Al$_2$CrCl$_8$ [Pca2$_1$, orthorhombic] was studied in r2SCAN+U+rVV10, where its μ_Cr equals 3.47 Bohr magnetons.
Within r²SCAN, PbSbO$_2$Br [Cmcm, orthorhombic] is found to have an average electron effective mass of 0.34 m_0.
Within r²SCAN, Y$_2$Zn$_5$Ga$_3$ [P$\bar{4}$m2, tetragonal] is found to have a 4p-projected electron count per Ga site in the occupied bands of 2.7 and an E$_F$-referenced center of mass of the occupied Ga 4p partial DOS of -3.49 eV.
Sc$_3$Ni$_2$Cu$_3$ [P$\bar{6}$2m, hexagonal] was studied in r²SCAN, where its E$_{form}$ equals -0.29 eV/atom.